Calculated properties

At the PET-OMat-S (machine-learned potential) level, a substitutional platinum dopant in Ir (iridium) (substitution level 1/27) shows a substitutional energy of 0.18 eV.
According to LDA, a substitutional rhenium impurity at the titanium site in tetragonal STO [I4/mcm] (substitution level 1/8) (remark: doubtful: it includes the strain energy of another functional's geometry) has a substitutional energy of 5.65 eV.
At the vdW-DF-cx level, a substitutional bismuth impurity at the selenium site in Cu3SbSe4 [P-43m] (substitution level 1/16) (remark: doubtful: it includes the strain energy of another functional's geometry) shows a substitutional energy of 1.14 eV.
According to r2SCAN+rVV10, a substitutional indium impurity at the palladium site in barium lanthanum palladium oxide (BaLa2PdO5) [P4/mbm] (substitution level 1/4) has a substitutional energy of 0.91 eV.
According to mBEEF, a substitutional molybdenum impurity at the tungsten site in intermetallic Nb6WRh [Pm-3] (substitution level 1/4) (remark: doubtful: it includes the strain energy of another functional's geometry) has a substitutional energy of -0.02 eV.
At the OFR2 level, a substitutional tungsten impurity at the molybdenum site (14-fold site) in intermetallic Mo4Cr3 [Cmmm] (substitution level 1/16) (remark: doubtful: it includes the strain energy of another functional's geometry) shows a substitutional energy of 0.02 eV.
At the PBEsol level, a substitutional scandium impurity at the yttrium site in B1 yttrium nitride (substitution level 1/16) shows a substitutional energy of 0.02 eV.
According to LDA, Pb substituting for Bi (5-fold site) in BiAt [C2/m] (1 in 12) (remark: doubtful: it includes the strain energy of another functional's geometry) has a substitutional energy of -0.05 eV.
According to SevenNet-l3i5 (machine-learned potential), Na substituting for Ta in θ-TaN [P-6m2] (1 in 18) has a substitutional energy of 2.20 eV.
According to r2SCAN, a substitutional gold impurity at the palladium site in intermetallic HfPdCuIn [F-43m] (substitution level 1/8) has a substitutional energy of 0.57 eV.
According to HSE06+D3(BJ), a substitutional tin impurity at the arsenic site in Sb2AsS2 [C2/m] (substitution level 1/6) (remark: doubtful: it includes the strain energy of another functional's geometry) has a substitutional energy of 0.84 eV.
At the PET-OMat-S (machine-learned potential) level, a substitutional chromium impurity at the tungsten site in tungsten titanium vanadium carbide (WTi2VC4) [P-1] (substitution level 1/4) shows a substitutional energy of 0.39 eV.
According to PET-OMat-S (machine-learned potential), a substitutional tellurium impurity at the sulfur site in beryllium cadmium sulfide (BeCd3S4) [P-43m] (substitution level 1/16) has a substitutional energy of 0.88 eV.
According to SG4, a substitutional zinc impurity at the copper site in AgCuInGaSe4 [I-4] (substitution level 1/4) has a substitutional energy of 0.08 eV.
At the PBEsol level, a substitutional silicon impurity at the germanium site (next to 1 Ni, 3 Ru and 5 Ti) in titanium ruthenium nickel germanide (Ti2RuNiGe2) [Pmn21] (substitution level 1/8) shows a substitutional energy of -0.74 eV.
According to PET-OMAD-S (machine-learned potential), a substitutional ruthenium impurity at the rhodium site (11-fold site) in scandium rhodium phosphide (ScRh6P4) [P-6] (substitution level 1/18) (remark: doubtful) has a substitutional energy of 0.20 eV.
According to PET-MAD-S 1.6 (machine-learned potential), a substitutional arsenic impurity at the selenium site (site 1 of 7) in TaMo3Se7Te [P1] (substitution level 1/14) (remark: doubtful: it includes the strain energy of another functional's geometry) has a substitutional energy of 1.10 eV.
At the r2SCAN+D4 level, Ag substituting for Hg in HgZn2S3 [P21] (1 in 4) shows a substitutional energy of 0.81 eV.
At the TM level, a substitutional copper impurity at the silicon site in La4Si2Sb [I-42d] (substitution level 1/8) (remark: doubtful: it includes the strain energy of another functional's geometry) shows a substitutional energy of 1.98 eV.
According to rVV10, a substitutional germanium impurity at the selenium site (6-fold site) in Sb2Se2Te [R3m] (substitution level 1/14) has a substitutional energy of 1.86 eV.
At the PBEsol+D3 level, a substitutional germanium impurity at the aluminum site (4-fold site) in theta-aluminum oxide (substitution level 1/24) (remark: doubtful: it includes the strain energy of another functional's geometry) shows a substitutional energy of 5.77 eV.
According to TM, a substitutional oxygen impurity at the nitrogen site (next to 3 In, 1 Sc and 2 Y) in yttrium scandium indium nitride (YScInN3) [P2/m] (substitution level 1/12) (remark: doubtful: it includes the strain energy of another functional's geometry) has a substitutional energy of -2.64 eV.
At the MACE-MPA-0+D3(BJ) (machine-learned potential) level, a substitutional antimony impurity at the zinc site (site 1 of 2) in tin zinc oxide (Sn3ZnO4) [Amm2] (substitution level 1/4) shows a substitutional energy of -0.31 eV.
According to optB88-vdW, a substitutional zinc impurity at the germanium site in A15 Mo3Ge [Pm-3n] (substitution level 1/8) (remark: doubtful: it includes the strain energy of another functional's geometry) has a substitutional energy of 0.25 eV.
At the PET-OMat-S (machine-learned potential) level, a substitutional tungsten impurity at the zirconium site in intermetallic ZrAuIn [P63mc] (substitution level 1/12) shows a substitutional energy of 3.38 eV.
According to HSE06, a substitutional germanium impurity at the carbon site in LaPt2B2C (lanthanum platinum borocarbide) [I4/mmm] (substitution level 1/5) has a substitutional energy of 2.43 eV.
At the HSE06 level, a substitutional tungsten impurity at the strontium site in Sr2SnO4 (strontium orthostannate) [Cmce] (substitution level 1/8) (remark: doubtful: it includes the strain energy of another functional's geometry) shows a substitutional energy of 6.43 eV.
At the r2SCAN level, a substitutional indium impurity at the gallium site in intermetallic SrAu2ZnGa [I-4m2] (substitution level 1/5) shows a substitutional energy of 0.08 eV.
At the r2SCAN+SOC level, I substituting for S (site 4 of 4) in RbIn5S8 [C2/m] (1 in 16) (remark: doubtful: it includes the strain energy of another functional's geometry) shows a substitutional energy of 1.16 eV.
According to PET-MAD-S 1.6 (machine-learned potential), a substitutional calcium impurity at the zirconium site in CdI2-type zirconium ditelluride (substitution level 1/9) (remark: doubtful: it includes the strain energy of another functional's geometry) has a substitutional energy of 0.73 eV.
At the PET-OMat-S (machine-learned potential) level, I substituting for Se in Mo2SSeTe2 [P1] (1 in 6) (remark: doubtful: it includes the strain energy of another functional's geometry) shows a substitutional energy of 1.35 eV.
According to r2SCAN+rVV10, a substitutional chlorine impurity at the germanium site in Ge2As2Te5 [P-3m1] (substitution level 1/8) has a substitutional energy of -0.05 eV.